Relaxed structures from a DFT study of the Zn vacancy at the Se core of the 30° Shockley partial in ZnSe (F-43m)

They can include metastable forms and reference structures, such as a clean host or a free molecule. Learned potentials proposed many of the starting structures, and made any amorphous part.

The defect in the dipole's cell (Se288Zn287, charge -1, net moment 1 μB), relaxed in r2SCAN:
575
Lattice="21.4935 -19.6491 0.9503 20.2659 19.6491 -1.1305 0 0 16.0278" pbc="T T T"
Se 11.005 9.388 -0.526
Zn 27.235 10.261 -0.536
Se 27.232 12.687 -0.502
Se 15.686 6.107 -0.379
Se 22.66 6.129 -0.353
Zn 17.991 6.915 -0.35
Zn 24.948 6.973 -0.419
Se 17.984 9.383 -0.381
Se 24.935 9.412 -0.44
Zn 13.33 10.18 -0.437
Zn 20.294 10.204 -0.383
Se 13.352 12.663 -0.436
Se 20.308 12.661 -0.363
Zn 15.682 13.462 -0.369
Zn 22.625 13.496 -0.398
Zn 22.706 3.68 -0.27
Se 22.657 15.945 -0.332
Zn 18.073 16.761 -0.282
Se 25.244 -0.427 -0.068
Zn 20.579 0.399 -0.083
Zn 27.482 0.465 -0.093
Se 16.147 -3.698 0.145
Se 23.114 -3.687 0.097
Zn 18.426 -2.857 0.084
Zn 25.417 -2.886 0.126
Se 30.198 -3.625 0.235
Zn 11.548 -2.849 0.24
Se 27.861 -6.949 0.26
Zn 30.181 -6.132 0.332
Zn 9.287 -6.142 0.505
Se 9.267 -3.729 0.563
Zn 32.549 -2.915 0.571
Se 37.228 -3.718 0.653
Zn 4.717 -2.856 0.733
Se 4.799 -0.406 0.849
Se 32.764 -0.415 0.846
Se 39.693 -0.425 0.788
Zn 37.416 0.419 0.845
Zn 2.538 0.427 0.944
Zn 9.421 0.287 1.091
Se 37.585 2.867 1.052
Zn 5.128 3.672 1.22
Zn 33.08 3.798 1.191
Se 33.066 6.211 1.252
Zn 30.735 0.67 1.397
Se 9.82 2.764 1.419
Se 30.752 3.034 1.443
Zn 7.526 6.891 1.44
Zn 28.407 7.029 1.448
Se 12.165 6.042 1.546
Se 28.407 9.449 1.453
Zn 26.078 13.501 1.517
Zn 12.198 3.52 1.592
Se 26.129 6.156 1.58
Zn 14.48 6.871 1.611
Zn 21.476 6.937 1.648
Se 14.488 9.359 1.573
Se 21.459 9.389 1.619
Zn 16.805 10.174 1.618
Zn 23.764 10.222 1.571
Se 16.83 12.646 1.634
Se 23.765 12.664 1.596
Zn 19.152 13.471 1.645
Se 16.945 2.843 1.726
Se 23.894 2.853 1.742
Zn 19.234 3.655 1.745
Zn 26.151 3.722 1.657
Se 19.179 6.115 1.663
Se 19.199 15.931 1.714
Zn 21.527 16.772 1.685
Se 21.782 -0.425 1.935
Se 28.705 -0.408 1.937
Zn 17.126 0.386 1.916
Zn 24.053 0.409 1.917
Se 14.855 -0.423 1.987
Se 24.254 -16.77 2.114
Zn 19.649 -15.945 2.129
Se 19.623 -3.686 2.096
Zn 14.972 -2.856 2.132
Zn 21.916 -2.874 2.087
Se 19.705 -13.495 2.205
Se 26.664 -13.508 2.247
Zn 22.034 -12.677 2.194
Se 22.042 -10.22 2.215
Zn 17.413 -9.385 2.243
Zn 24.366 -9.417 2.24
Se 17.379 -6.95 2.222
Se 24.352 -6.952 2.2
Zn 26.67 -6.157 2.249
Zn 19.682 -6.129 2.179
Se 26.635 -3.68 2.152
Zn 28.953 -2.897 2.194
Zn 15.122 -12.631 2.281
Se 29.017 -10.264 2.338
Se 15.098 -10.203 2.309
Zn 12.748 -6.114 2.314
Se 12.69 -3.699 2.261
Zn 31.338 -9.448 2.413
Se 31.347 -6.952 2.354
Zn 10.461 -9.394 2.453
Se 10.449 -6.978 2.482
Zn 33.683 -6.184 2.513
Se 33.728 -3.698 2.576
Zn 8.13 -2.849 2.582
Se 5.817 -3.721 2.716
Zn 36.082 -2.903 2.659
Se 36.23 -0.433 2.833
Zn 40.851 0.419 2.809
Se 1.367 -0.417 2.933
Zn 6.005 0.358 2.87
Zn 33.987 0.466 2.87
Se 8.206 -0.496 2.982
Zn 36.477 3.724 3.066
Se 6.269 2.826 3.221
Se 34.15 2.892 3.175
Zn 31.911 7.019 3.275
Zn 8.679 3.479 3.448
Se 8.677 6.016 3.443
Se 29.59 6.23 3.437
Zn 29.549 3.825 3.464
Zn 10.997 6.858 3.532
Se 10.999 9.361 3.476
Zn 27.234 10.246 3.47
Se 27.23 12.67 3.502
Se 15.68 6.098 3.63
Zn 24.948 6.967 3.588
Se 17.978 9.376 3.626
Se 24.932 9.404 3.566
Zn 13.322 10.167 3.568
Zn 20.289 10.199 3.624
Se 13.346 12.652 3.57
Se 20.301 12.656 3.644
Zn 15.676 13.455 3.637
Zn 22.618 13.489 3.607
Se 13.425 2.8 3.654
Se 27.332 2.887 3.666
Zn 15.724 3.621 3.709
Zn 22.713 3.678 3.738
Se 22.66 6.126 3.653
Zn 17.988 6.91 3.659
Se 22.648 15.937 3.676
Zn 18.063 16.757 3.725
Se 20.435 2.849 3.763
Se 18.324 -0.421 3.938
Se 25.245 -0.428 3.94
Zn 20.598 0.399 3.924
Zn 27.483 0.463 3.915
Se 11.403 -0.491 3.98
Zn 13.633 0.322 3.992
Se 20.771 -16.778 4.128
Zn 23.114 -15.953 4.123
Se 16.149 -3.687 4.147
Se 23.115 -3.688 4.106
Zn 18.437 -2.864 4.09
Zn 25.418 -2.887 4.134
Se 23.175 -13.494 4.199
Zn 18.566 -12.661 4.216
Zn 25.515 -12.698 4.248
Se 18.564 -10.217 4.244
Zn 20.881 -9.4 4.218
Se 20.857 -6.951 4.188
Zn 16.211 -6.118 4.226
Zn 23.168 -6.146 4.194
Se 30.197 -3.626 4.241
Se 16.243 -13.485 4.274
Se 25.529 -10.227 4.252
Zn 13.942 -9.38 4.325
Zn 27.861 -9.439 4.328
Se 13.91 -6.955 4.313
Se 27.86 -6.952 4.267
Zn 30.179 -6.132 4.336
Zn 11.565 -2.84 4.309
Se 11.63 -10.212 4.438
Zn 9.29 -6.177 4.507
Se 9.28 -3.777 4.539
Zn 32.548 -2.915 4.577
Se 37.219 -3.723 4.659
Zn 4.711 -2.868 4.739
Se 39.675 -0.428 4.798
Se 4.781 -0.42 4.872
Se 32.765 -0.416 4.853
Zn 37.402 0.419 4.852
Zn 2.525 0.423 4.955
Se 37.579 2.867 5.059
Zn 5.137 3.653 5.223
Zn 33.08 3.799 5.202
Se 33.065 6.212 5.267
Zn 30.737 0.67 5.406
Zn 7.533 6.869 5.428
Se 9.913 2.745 5.513
Se 30.752 3.034 5.452
Zn 28.407 7.022 5.455
Se 28.407 9.441 5.46
Zn 26.074 13.479 5.52
Zn 12.24 3.583 5.648
Se 12.182 6.079 5.555
Se 26.129 6.153 5.588
Zn 14.498 6.89 5.628
Se 14.492 9.372 5.58
Se 21.457 9.387 5.625
Zn 16.811 10.181 5.627
Zn 23.762 10.215 5.577
Se 16.83 12.65 5.641
Se 23.759 12.655 5.601
Se 16.948 2.848 5.735
Zn 26.153 3.72 5.666
Se 19.18 6.117 5.67
Zn 21.477 6.936 5.656
Zn 19.151 13.471 5.652
Se 19.193 15.931 5.721
Zn 21.52 16.771 5.69
Se 23.896 2.853 5.751
Zn 19.237 3.658 5.755
Se 21.783 -0.422 5.946
Se 28.706 -0.408 5.945
Zn 17.15 0.395 5.936
Zn 24.054 0.409 5.926
Se 14.887 -0.424 5.986
Zn 10.296 0.287 5.954
Se 24.254 -16.774 6.124
Zn 19.642 -15.943 6.139
Se 19.622 -3.684 6.105
Zn 21.916 -2.872 6.095
Se 19.701 -13.493 6.214
Zn 22.029 -12.674 6.204
Se 22.04 -10.218 6.223
Zn 24.365 -9.416 6.249
Se 24.351 -6.951 6.208
Se 17.376 -6.944 6.232
Zn 19.681 -6.127 6.188
Se 26.635 -3.68 6.16
Zn 14.995 -2.854 6.163
Zn 28.953 -2.898 6.201
Se 26.666 -13.524 6.252
Zn 15.12 -12.63 6.29
Se 29.019 -10.281 6.337
Se 15.097 -10.201 6.324
Zn 17.411 -9.38 6.251
Zn 26.67 -6.157 6.255
Zn 12.757 -6.141 6.336
Se 12.72 -3.725 6.283
Zn 31.335 -9.451 6.41
Se 31.346 -6.955 6.357
Zn 10.466 -9.418 6.461
Se 10.46 -7.006 6.483
Zn 33.682 -6.185 6.518
Se 33.727 -3.699 6.582
Zn 8.14 -2.975 6.553
Se 5.805 -3.744 6.721
Zn 36.081 -2.904 6.667
Se 8.138 -0.582 6.782
Se 36.229 -0.434 6.845
Zn 40.835 0.421 6.815
Se 1.345 -0.418 6.938
Zn 5.951 0.401 6.893
Zn 33.986 0.465 6.88
Zn 36.475 3.724 7.075
Se 6.309 2.834 7.228
Se 34.149 2.891 7.184
Zn 31.91 7.03 7.291
Se 29.59 6.233 7.448
Zn 8.734 3.522 7.489
Zn 29.55 3.828 7.473
Se 8.682 6.042 7.451
Zn 11.001 6.893 7.536
Se 11 9.388 7.478
Zn 27.235 10.245 7.477
Se 27.236 12.668 7.507
Se 15.692 6.112 7.64
Zn 24.949 6.968 7.596
Se 17.985 9.384 7.633
Se 24.933 9.405 7.574
Zn 13.328 10.18 7.576
Zn 20.295 10.203 7.632
Se 13.349 12.663 7.576
Zn 15.68 13.461 7.646
Zn 22.62 13.49 7.613
Se 13.45 2.823 7.679
Se 27.333 2.889 7.676
Zn 15.743 3.632 7.739
Zn 22.712 3.68 7.747
Se 22.661 6.128 7.661
Zn 17.996 6.918 7.671
Se 20.304 12.659 7.65
Se 22.647 15.938 7.678
Zn 18.068 16.76 7.735
Se 20.435 2.853 7.773
Se 25.243 -0.426 7.95
Zn 20.594 0.404 7.938
Zn 27.483 0.464 7.923
Se 11.49 -0.441 8.025
Se 18.326 -0.415 7.954
Se 20.769 -16.776 8.134
Zn 23.113 -15.95 8.128
Se 23.113 -3.684 8.115
Zn 18.431 -2.855 8.1
Zn 25.417 -2.884 8.141
Zn 13.793 0.347 8.057
Se 23.176 -13.492 8.204
Zn 18.565 -12.659 8.224
Zn 20.879 -9.396 8.226
Se 20.856 -6.947 8.196
Zn 16.209 -6.104 8.241
Zn 23.166 -6.141 8.201
Se 16.15 -3.678 8.174
Se 30.197 -3.628 8.247
Se 16.243 -13.486 8.282
Zn 25.52 -12.703 8.252
Se 18.563 -10.215 8.25
Se 25.531 -10.231 8.257
Zn 13.94 -9.375 8.341
Zn 27.865 -9.444 8.326
Se 13.911 -6.952 8.34
Se 27.861 -6.956 8.271
Zn 30.18 -6.135 8.342
Zn 11.565 -2.86 8.284
Se 11.626 -10.2 8.464
Zn 9.308 -6.21 8.504
Se 9.303 -3.811 8.518
Zn 32.548 -2.916 8.584
Se 37.223 -3.718 8.667
Zn 4.703 -2.86 8.736
Se 39.683 -0.426 8.816
Se 4.748 -0.412 8.872
Se 32.763 -0.416 8.861
Zn 2.5 0.431 8.95
Zn 37.408 0.419 8.864
Se 37.58 2.867 9.066
Zn 5.15 3.648 9.225
Zn 33.08 3.799 9.21
Se 33.066 6.212 9.276
Zn 30.736 0.671 9.414
Zn 7.533 6.887 9.434
Se 9.964 2.801 9.529
Se 30.752 3.035 9.461
Se 12.189 6.141 9.55
Zn 28.409 7.034 9.465
Se 28.409 9.455 9.472
Zn 26.08 13.495 9.521
Se 26.131 6.159 9.597
Zn 14.512 6.912 9.639
Se 14.503 9.393 9.587
Se 21.464 9.394 9.633
Zn 16.82 10.193 9.635
Zn 23.768 10.223 9.584
Se 16.838 12.661 9.649
Se 23.767 12.665 9.605
Se 16.95 2.848 9.75
Zn 12.308 3.659 9.709
Zn 26.152 3.725 9.674
Se 19.186 6.122 9.679
Zn 21.48 6.941 9.664
Zn 19.161 13.478 9.661
Se 19.206 15.937 9.729
Zn 21.535 16.775 9.698
Se 23.896 2.856 9.76
Zn 19.224 3.658 9.765
Zn 17.043 0.362 9.922
Zn 24.05 0.412 9.935
Se 8.122 -0.557 10.023
Se 21.779 -0.419 9.958
Se 28.706 -0.408 9.952
Zn 10.373 0.362 10.049
Se 24.26 -16.769 10.125
Zn 19.643 -15.942 10.145
Se 19.618 -3.678 10.116
Zn 21.91 -2.869 10.104
Se 14.797 -0.34 10.126
Se 19.702 -13.493 10.22
Zn 22.029 -12.673 10.209
Se 22.041 -10.217 10.229
Se 17.379 -6.943 10.24
Se 24.352 -6.949 10.212
Zn 19.679 -6.119 10.196
Se 26.635 -3.678 10.166
Zn 28.953 -2.897 10.208
Zn 14.976 -2.72 10.152
Se 26.671 -13.525 10.257
Zn 15.122 -12.63 10.299
Se 29.02 -10.267 10.343
Se 15.101 -10.203 10.333
Zn 17.413 -9.376 10.259
Zn 24.365 -9.413 10.25
Zn 26.67 -6.155 10.257
Zn 12.745 -6.088 10.344
Se 12.706 -3.675 10.29
Zn 31.339 -9.444 10.422
Se 31.348 -6.949 10.365
Zn 10.46 -9.376 10.485
Se 10.446 -6.957 10.523
Zn 33.684 -6.181 10.526
Zn 8.143 -2.909 10.499
Se 33.728 -3.695 10.59
Se 5.82 -3.725 10.712
Zn 36.082 -2.902 10.675
Zn 6.073 0.409 10.848
Zn 40.855 0.421 10.831
Se 36.229 -0.432 10.854
Zn 33.986 0.465 10.886
Se 1.372 -0.415 10.958
Zn 36.477 3.723 11.082
Se 6.333 2.844 11.231
Se 34.151 2.891 11.191
Zn 31.91 7.034 11.296
Zn 8.748 3.563 11.476
Zn 29.55 3.831 11.48
Se 8.688 6.074 11.455
Se 29.591 6.237 11.454
Se 11.005 9.397 11.492
Zn 27.24 10.271 11.485
Se 27.237 12.7 11.516
Se 13.419 2.749 11.634
Se 15.696 6.111 11.643
Zn 11.018 6.899 11.552
Zn 24.951 6.978 11.604
Se 17.991 9.39 11.64
Se 24.94 9.418 11.581
Zn 13.332 10.187 11.584
Zn 20.3 10.21 11.639
Se 13.352 12.669 11.585
Zn 22.633 13.501 11.621
Se 27.333 2.89 11.682
Zn 15.642 3.609 11.713
Se 22.664 6.132 11.669
Zn 17.992 6.92 11.675
Se 20.315 12.668 11.658
Zn 15.683 13.465 11.653
Se 22.673 15.952 11.686
Zn 18.072 16.761 11.741
Se 20.432 2.853 11.779
Zn 22.707 3.683 11.754
Zn 20.564 0.399 11.942
Zn 27.482 0.465 11.93
Se 18.299 -0.409 11.956
Se 25.244 -0.426 11.956
Se 11.574 -0.349 12.005
Se 20.774 -16.775 12.139
Zn 23.117 -15.95 12.129
Se 23.113 -3.685 12.121
Zn 25.416 -2.885 12.148
Zn 18.406 -2.842 12.106
Se 23.177 -13.492 12.209
Zn 18.568 -12.659 12.232
Zn 25.516 -12.693 12.247
Zn 20.882 -9.395 12.232
Se 20.857 -6.946 12.202
Zn 16.205 -6.085 12.238
Zn 23.167 -6.141 12.207
Se 16.128 -3.668 12.162
Se 16.246 -13.487 12.29
Se 18.567 -10.215 12.257
Se 25.531 -10.223 12.259
Zn 13.941 -9.366 12.343
Zn 27.862 -9.429 12.328
Se 13.909 -6.944 12.333
Se 27.861 -6.945 12.276
Se 30.199 -3.624 12.255
Zn 11.526 -2.728 12.261
Zn 30.182 -6.13 12.35
Se 11.628 -10.195 12.467
Zn 9.275 -6.073 12.521
Se 9.236 -3.645 12.548
Zn 32.549 -2.914 12.592
Se 37.227 -3.715 12.674
Zn 4.739 -2.861 12.744
Se 4.881 -0.405 12.849
Se 39.685 -0.426 12.82
Se 32.764 -0.415 12.868
Zn 2.594 0.422 12.943
Zn 37.41 0.42 12.87
Se 37.584 2.867 13.073
Zn 5.14 3.673 13.209
Zn 33.081 3.799 13.215
Se 33.068 6.212 13.279
Zn 30.736 0.672 13.42
Zn 7.522 6.921 13.423
Se 9.916 2.816 13.53
Se 30.753 3.036 13.466
Zn 12.28 3.605 13.544
Zn 28.408 7.038 13.47
Se 28.407 9.459 13.475
Zn 26.088 13.517 13.535
Se 12.188 6.11 13.572
Se 26.131 6.161 13.602
Zn 14.505 6.902 13.624
Se 14.501 9.386 13.595
Se 21.465 9.395 13.641
Zn 16.818 10.19 13.639
Zn 23.77 10.231 13.591
Se 23.775 12.676 13.616
Se 16.931 2.833 13.733
Zn 26.151 3.726 13.68
Se 19.181 6.116 13.684
Zn 21.476 6.94 13.669
Se 16.84 12.659 13.655
Zn 19.162 13.479 13.666
Se 19.211 15.939 13.734
Zn 21.541 16.781 13.703
Zn 10.279 0.329 13.849
Se 23.895 2.856 13.765
Zn 19.207 3.649 13.763
Se 14.785 -0.424 13.896
Zn 17.022 0.351 13.943
Zn 24.047 0.41 13.939
Se 21.776 -0.421 13.958
Se 28.706 -0.408 13.958
Se 24.269 -16.772 14.124
Se 19.615 -3.68 14.115
Zn 21.907 -2.87 14.108
Zn 19.648 -15.943 14.152
Se 19.705 -13.494 14.227
Zn 22.033 -12.673 14.216
Se 22.044 -10.218 14.236
Se 24.353 -6.95 14.22
Se 17.376 -6.943 14.237
Zn 19.678 -6.121 14.201
Se 26.636 -3.679 14.173
Zn 28.954 -2.897 14.215
Zn 14.979 -2.774 14.187
Se 26.667 -13.505 14.253
Zn 15.123 -12.629 14.304
Se 15.101 -10.201 14.335
Se 29.017 -10.243 14.347
Zn 17.413 -9.376 14.263
Zn 24.368 -9.415 14.259
Zn 26.671 -6.156 14.268
Zn 12.74 -6.09 14.332
Se 12.685 -3.681 14.253
Zn 31.343 -9.439 14.433
Se 31.35 -6.944 14.375
Zn 10.454 -9.361 14.473
Se 10.432 -6.939 14.498
Zn 33.686 -6.179 14.535
Se 33.73 -3.693 14.597
Zn 8.148 -2.833 14.626
Se 5.835 -3.698 14.738
Zn 36.084 -2.901 14.682
Zn 40.874 0.419 14.823
Se 1.398 -0.409 14.937
Se 8.204 -0.426 14.923
Se 36.231 -0.432 14.859
Zn 5.986 0.458 14.9
Zn 33.988 0.465 14.893
Zn 36.479 3.723 15.088
Se 6.279 2.893 15.233
Se 34.152 2.89 15.196
Zn 31.908 7.035 15.295
Zn 8.683 3.641 15.443
Zn 29.549 3.83 15.485
Se 8.667 6.121 15.452
Se 29.59 6.236 15.458
Zn 11.013 6.89 15.556
Se 13.44 2.819 15.655
Se 27.332 2.889 15.687
Zn 15.736 3.628 15.711
Se 20.428 2.849 15.78
Zn 13.766 0.349 15.915
Se 11.46 -0.441 15.991
Se 18.309 -0.42 15.956
Se 20.78 -16.777 16.145
Zn 23.123 -15.954 16.135
Se 23.181 -13.495 16.215
Zn 18.568 -12.66 16.237
Zn 20.882 -9.398 16.238
Se 20.857 -6.949 16.207
Zn 16.208 -6.121 16.246
Zn 23.168 -6.144 16.214
Se 16.246 -13.487 16.295
Zn 25.521 -12.697 16.26
Se 18.566 -10.216 16.262
Se 25.532 -10.226 16.27
Zn 13.937 -9.371 16.344
Zn 27.863 -9.436 16.347
Se 13.902 -6.947 16.328
Se 11.623 -10.194 16.457
